First-principles data

beta-Si3N4 (P63/m), As on N's site, charge +1, spin 1/2, on the N site with 3 Si at a mean 1.73 Å, about C3h symmetry, nucleus: N with 3 Si at 1.71 to 1.74 Å, 3.01 Å from the atom with the most spin, mean of 6 alike by r2SCAN on HSE06 geometries (remark: this charge is never the stable one; in a test radical the isotropic part was over 25% off the all-electron value) => a_iso(¹⁴N) 2.39 MHz, axial part b of the ¹⁴N hyperfine interaction (A∥ = a_iso + 2b) 0.82 MHz